Computed values

* dried a-SiO2 with strained, exposed Si sites and 1.4 free OH/nm², reaction O-H* + SnCl4 → O-SnCl3* + HCl, surface cell area 1.45 nm²: ωB97M-V//r2SCAN+rVV10 (remark: r2SCAN+rVV10 missed its lab check on barriers; one patch of a glass that a learned potential made; the slab has a lower form) transition-state energy relative to the adsorbed state 1.18 eV, apparent activation energy relative to the separated reactants 0.27 eV
* the aqueous cleavage of the Si-N bond of Si(NHSiH3)2(NH2)-NH2 (a cluster model of silicon nitride) by OH⁻, 3 further explicit waters, etchant at 1 mol/L, associative path: LC-ωPBE-D3(BJ)/SMD//B3LYP-D4 (remark: this method missed its lab check; the change with temperature is unreliable; ωB97M-V's Si-N barriers are far below those from measured etch rates) log10(k_Eyring/s⁻¹) per bond at 80 °C with 1 mol/L etchant 1.7
* cubic yttrium oxide [Ia-3, #206], yttrium–oxygen divacancy (V_Y–V_O), charge -1, on the Y site with 6 O at 2.25 to 2.33 Å, atom: O with 3 Y at 2.12 to 2.21 Å, 2.6 Å from the defect: r2SCAN ΔSCF (remark: such values missed their lab check) O 1s core-level binding energy shift from the defect-free crystal -1.10 eV, initial-state O 1s binding-energy shift with respect to the pristine crystal -1.12 eV, core-hole screening component of the oxygen 1s XPS chemical shift vs. the defect-free crystal 0.02 eV
* gaseous Sn(allyl)Cl3⁺, doublet, rearranged, cation of: (allyl)trichlorotin: ωB97X-D3(BJ) E_ZPE 2.005 eV
* reaction 9/4 MoSi2(s) + Mo(PF3)6(g) → 11/4 MoP2(s) + 1/2 MoP(s) + 9/2 SiF4(g): r2SCAN+rVV10//rev-vdW-DF2 (remark: this method missed its lab check, putting depositions too far uphill) ΔE_elec of reaction -14.27 eV, ΔG_rxn (200 °C, each gas at 1 bar) -16.73 eV, ΔG_rxn (300 °C, each gas at 1 bar) -17.19 eV, ΔG_rxn (400 °C, each gas at 1 bar) -17.65 eV
* CH3OH(a) → CH3(a) + OH(a) on fluorine-precovered molybdenum (110) at 7.1 F nm⁻², supercell area of 1.12 nm²: rev-vdW-DF2 (remark: this method missed its lab check on clean surfaces' barriers; the layer rearranges into a higher form than its reference, and a lower one may exist; the barrier may be too high, as the path starts above the reactants' lowest state) reverse barrier height, E_b,rev, from products at infinite separation on the surface 2.57 eV
* (0001)-oriented wurtzite ZnO between short-circuited tantalum-terminated TaN(111) electrodes, t = 8 cation layers, B1 TaN strain-matched to the film, single-domain state: r2SCAN+rVV10 (remark: not checked against measurements; an interface reacted; sensitive to the k-mesh; carriers spilled into the film in r2SCAN+rVV10, so barriers and fields reflect a pinned band edge, not the interface) out-of-plane electric field in the film (negative when opposite to the polarization) 0.0 MV/cm
* HfCp(NMe2)3 adsorbed on fluorinated monoclinic HfO2(-111), with 18.3 F per nm², molecular adsorbate, areal density 0.76 nm⁻²: r2SCAN+rVV10 in VASP (remark: not checked against measurements; the surface is metastable, as it has a lower form; a bond of the surface opens) adsorption energy (negative if bound) -1.85 eV
* hydrogenated amorphous silicon carbide (a-SiC:H, 42 at.% H, Si40C44H60 cell), reaction Si-CH3 + NH3 → Si-NH2 + CH4 of one molecule with one Si-CH3 bond, at a representative 1.89 Å Si–C bond, with the attacked Si coordinated by 4 C, and the leaving C by 3 H and 1 Si at 111°, 111° and 112° to that bond: r2SCAN+rVV10 (remark: this method missed its lab check on reaction energies; the glass is a bond-switching model) ΔE_rxn (vs. free molecule + empty glass, by-product removed to the gas phase, negative = favourable) -0.74 eV
* As dangling bond (backed by one Al, one Ga and one In) near the interface of Al2O3 on As-terminated In0.5Ga0.5As(001), 1.0 Å into the In0.5Ga0.5As from interface 2, the lower As-terminated (001) face of In0.5Ga0.5As against Al2O3, total charge +1, reaction: As-H + H on an anion → bare As + H2: HISS (remark: one path at one site in one model; the bonds that change differ from those named; an end point may not be fully relaxed; the path dips below its start; not checked against measurements) reaction energy (negative = exothermic) 0.81 eV
* decomposition of surface-bound CCHCH2CHCCH2CH2CHO to surface-bound CCHCH2CCCH2CH2CHO and hydrogen adatom on Ru(0001): optB88-vdW//rev-vdW-DF2 (remark: not checked against measurements) reaction energy E_rxn, non-interacting separate adsorbates -0.78 eV
* gaseous C2HCl3, name: trichloroethylene: CCSD(T)//ωB97X-D3(BJ) (remark: not checked against measurements) vertical detachment energy of the anion 2.68 eV